Calculations on monoclinic Mn2Ni3Si3 (manganese nickel silicide) (P21/m, no. 11) with r2SCAN meta-GGA yield a ΔE_f of -0.47 eV/atom. With r2SCAN+rVV10, we obtain for monoclinic Cr2Se3S (Pm, no. 6) a magnetic moment of 0.76 μ_B/atom. Calculations on orthorhombic Fe2AgGe (iron silver germanide) (Pmn21, no. 31) with r2SCAN meta-GGA yield a largest atom-resolved magnetic moment of 2.87 μB, a μ_0M of 1.12 T, an absolute value of the spin polarization at E_F of 46 % and an E(lowest non-FM order) − E(FM) of 15 meV per magnetic atom. With r2SCAN meta-GGA, we obtain for the (100) surface of TlCuF6 (Fm-3m) a work function φ of 9.18 eV. Calculations on rhombohedral SnRhIn6Cu8O16 (R-3m, no. 166) with r2SCAN meta-GGA yield a bulk modulus B_0 of 142 GPa. With r2SCAN meta-GGA, we obtain for orthorhombic Cr5B (chromium boride) (Cmcm, no. 63) a ρ of 6.43 g/cm3, a decomposition energy (negative if stable) of 151 meV atom⁻¹, a cohesive energy E_c of 3.93 eV/atom and a density of states at the Fermi level of 0.20 per eV per atom. Calculations on monoclinic Ni3ScF15 (nickel scandium fluoride) (C2, no. 5) (non-spin-polarized) with r2SCAN meta-GGA yield a ρ of 3.83 g/cm3 and a cohesive energy E_c of 3.71 eV/atom. Calculations on Ba2HgAs2 (Cmc21) with r2SCAN+rVV10 yield a theoretical E_g^dir of 0.34 eV. Calculations on monoclinic Mo4Fe4MnMg3O16 (Cm, no. 8) with r2SCAN+U, by a search for non-collinear orders yield a net magnetisation with non-collinear spins allowed of 6.91 μB per formula unit. With r2SCAN+rVV10, we obtain for monoclinic La2Pd2S5 (lanthanum palladium sulfide) (C2/m, no. 12) a ΔE_f of -1.46 eV/atom. Calculations on cubic Bi3PbPt4HfSc3 (P-43m, no. 215) with r2SCAN meta-GGA yield a theoretical band gap E_g of 0.00 eV. With HSE06 hybrid DFT, we obtain for BaYAuSe3 (C2/m) a theoretical E_g^dir of 2.50 eV and a theoretical SOC-corrected band gap of 2.43 eV. With r2SCAN meta-GGA, we obtain for orthorhombic Re4Al6La6Sr6Ba3O35 (Immm, no. 71) a magnetic moment of 0.00 μ_B/atom. Calculations on W2ReSi (P42/mmc) with r2SCAN meta-GGA yield a magnetic moment of 0.00 μ_B/atom. With r2SCAN+U, we obtain for trigonal TlNiInI6 (thallium nickel indium iodide) (P312, no. 149) a magnetic moment of 0.00 μ_B/atom. Calculations on Sr2Co2O5 (Pnma) with r2SCAN+U yield a ΔE_f of -2.11 eV/atom. Calculations on (AsF3)(BF3) (P-1) with r2SCAN+rVV10 yield a ΔE_f of -2.64 eV/atom. Calculations on Mg3MnScN4 (P2/c) with HSE06 hybrid DFT yield a magnetic moment of 0.00 μ_B/atom. Calculations on monoclinic ZnSi2O5 (P21, no. 4) with r2SCAN meta-GGA yield a ΔE_f of -2.67 eV/atom. With r2SCAN meta-GGA, we obtain for triclinic ZrMo2O5 (zirconium molybdenum oxide) (P-1, no. 2) a volume of 11.6 Å³ per atom. With HSE06 hybrid DFT, we obtain for chalcopyrite silver indium disulfide (I-42d, no. 122) a theoretical band gap E_g of 1.47 eV. In experiments on it, the band gap is 1.9 eV (chalcopyrite, direct, at unspecified low temperature, electroreflectance). With r2SCAN meta-GGA, we obtain for orthorhombic Mg3O2 (magnesium oxide) (Immm, no. 71) a magnetic moment of 0.00 μ_B/atom. With r2SCAN meta-GGA, we obtain for the gamma-lithium orthophosphate (100) surface a surface formation energy of 0.59 J m⁻². Calculations on orthorhombic PdFeSbO5 (Imma, no. 74) with r2SCAN+U+rVV10 yield a ρ of 5.61 g/cm3 and a decomposition energy (negative if stable) of 243 meV atom⁻¹.